DFT results

Q: What does PET-OMAD-S (machine-learned potential) give for orthorhombic MoW<sub>2</sub>Ti<sub>2</sub>Ta (No. 38)?
A: The formation energy is -0.1 eV per atom.